Simulation summary

According to DFT (PBEsol), Co4PdAl5 in P4/mmm (remark: without LO-TO splitting) has a highest zone-center phonon frequency of 412 cm⁻¹.
At the DFT (PBEsol) level, the Ge2Bi2Se5 (010) surface in Cm (thickness t = 11.5 Å) shows a computed band gap of 0.60 eV.
According to HSE06 hybrid DFT, a zinc atom occupying a gallium lattice site (ZnGa) (13-fold site) in YRuCo2Ga4 in R-3m (substituted fraction x = 1/16) has a density of states within about 0.4 eV of the Fermi level of 0.340 states/eV per atom.
At the PET-OMat-S (machine-learned potential) level, WTi2Si2C5 in R3m shows a formation energy of 0.04 eV per atom.